Calculated properties

SiHI2 adsorbed on Si-terminated C54-TiSi2(111) precovered with 3.9 (Cp) per nm², 1.82 nm² cell
functional: optB88-vdW//rev-vdW-DF2
remark: the same calculation in rev-vdW-DF2 missed its lab check on clean surfaces; the layer rearranges into a higher form than its reference, and a lower one may exist; an adsorbed state may be short-lived; the layer has a lower arrangement that the search missed; the clean surface's cell may differ in width
adsorption energy relative to that on the clean surface (positive = destabilized): 1.14 eV

NH₂NH adsorbed on a Ru(101̄5) slab already carrying 2.4 Me-amd per nm², 1.69 nm² cell, Me-amd: N,N'-dimethylacetamidinate
functional: optB88-vdW//rev-vdW-DF2
remark: the same calculation in rev-vdW-DF2 missed its lab check on clean surfaces; the clean surface was searched harder than the layer; the clean surface's cell may differ in width
adsorption energy relative to that on the clean surface (positive = destabilized): 0.88 eV

COOH(ads) on Rh(211) with an initial EtCp coverage of 1.7 per nm², 1.78 nm² cell
functional: optB88-vdW//rev-vdW-DF2
remark: the same calculation in rev-vdW-DF2 missed its lab check on clean surfaces; the clean surface's cell may differ in width
adsorption energy relative to that on the clean surface (positive = destabilized): -0.19 eV

adsorbed SiH₃SiHSiH₃ on the Ni-terminated δ-phase Ni₂Si(100) slab (lattice parameters b < a < c) with a preadsorbed Si coverage of 13.4 nm⁻², 1.05 nm² cell
functional: optB88-vdW//rev-vdW-DF2
remark: the same calculation in rev-vdW-DF2 missed its lab check on clean surfaces; the surface itself rearranges; a bond is so stretched that an adsorbate may be little more than its pieces; an adsorbed state may be short-lived; the clean surface was searched harder than the layer
adsorption energy relative to that on the clean surface (positive = destabilized): 2.07 eV

SiH₃CH₃ adsorbate on the CoSi(100) slab with mixed Co–Si termination and a pre-existing adlayer of 4.3 PF₃ units per nm², 1.17 nm² cell
functional: optB88-vdW//rev-vdW-DF2
remark: the same calculation in rev-vdW-DF2 missed its lab check on clean surfaces; it may split as it lands
adsorption energy relative to that on the clean surface (positive = destabilized): -0.04 eV

Si₂H₆ adsorbate on the Si-terminated (111) surface of CoSi₂ precovered with 2.7 C₅H₅ per nm², 1.49 nm² cell
functional: RPBE//rev-vdW-DF2
remark: the same calculation in rev-vdW-DF2 missed its lab check on clean surfaces; the search may have missed a lower arrangement of the layer; the clean surface's cell may differ in width
adsorption energy relative to that on the clean surface (positive = destabilized): 0.06 eV

CH₃OH* on hfac-precovered Ir(211) (1.6 hfac/nm²), 1.82 nm² cell, hfac: hexafluoroacetylacetonate
functional: optB88-vdW//rev-vdW-DF2
remark: the same calculation in rev-vdW-DF2 missed its lab check on clean surfaces; the clean surface's cell may differ in width
adsorption energy relative to that on the clean surface (positive = destabilized): -0.60 eV

SiH₃_ad on the molybdenum (110) facet already bearing Cp ligands at a surface density of 2.3 nm⁻², 1.75 nm² cell
functional: r2SCAN+rVV10//rev-vdW-DF2
remark: the same calculation in rev-vdW-DF2 missed its lab check on clean surfaces; the clean surface's cell may differ in width
adsorption energy relative to that on the clean surface (positive = destabilized): -0.14 eV

AlCl₃ adsorbate on RuAl(100) (Al termination) precovered with acetylacetonate at 2.5 nm⁻², 1.61 nm² cell, acac: acetylacetonate
functional: RPBE//rev-vdW-DF2
remark: the same calculation in rev-vdW-DF2 missed its lab check on clean surfaces; the clean surface's cell may differ in width; it binds differently on the clean surface
adsorption energy relative to that on the clean surface (positive = destabilized): 0.99 eV

SiCl₄ on NiSi(111) with mixed Ni/Si termination and an iPr-dad precoverage of 0.6 per nm², 1.54 nm² cell, iPr-dad: 1,4-diisopropyl-1,4-diazabutadiene
functional: r2SCAN+rVV10//rev-vdW-DF2
remark: the same calculation in rev-vdW-DF2 missed its lab check on clean surfaces; the clean surface's cell may differ in width
adsorption energy relative to that on the clean surface (positive = destabilized): -0.08 eV

MoOCl4 adsorbed on Si-terminated tetragonal MoSi2(112) precovered with 6.5 Cl per nm², 1.24 nm² cell
functional: rev-vdW-DF2
remark: this method missed its lab check on clean surfaces; the surface itself rearranges; the layer rearranges into a higher form than its reference, and a lower one may exist; an adsorbed state may be short-lived; it may split as it lands; may include a further rebuilding of the surface; it binds differently on the clean surface
adsorption energy relative to that on the clean surface (positive = destabilized): 1.79 eV

H₂ adsorbed on O-precovered (14.8 nm⁻²) Si-terminated Mo₃Si(110), 1.35 nm² cell
functional: r2SCAN+rVV10//rev-vdW-DF2
remark: the same calculation in rev-vdW-DF2 missed its lab check on clean surfaces; the surface itself rearranges; the layer rearranges into a lower form than its reference; it binds differently on the clean surface
adsorption energy relative to that on the clean surface (positive = destabilized): 0.38 eV

AlH(CH₃)₂ adsorbate on the CoAl(110) slab with mixed Al–Co termination and a pre-existing adlayer of 3.3 CH₂CHCH₂ units per nm², 0.91 nm² cell
functional: rev-vdW-DF2
remark: this method missed its lab check on clean surfaces; an adsorbed state may be short-lived; it may split as it lands
adsorption energy relative to that on the clean surface (positive = destabilized): 0.17 eV

SiH₂Cl₂ on Si-precovered (13.7 nm⁻²), Si-terminated NbSi₂(101̄2), 1.53 nm² cell
functional: r2SCAN+rVV10//rev-vdW-DF2
remark: the same calculation in rev-vdW-DF2 missed its lab check on clean surfaces; an adsorbed state may be short-lived; the layer has a lower arrangement that the search missed; it binds differently on the clean surface
adsorption energy relative to that on the clean surface (positive = destabilized): 0.50 eV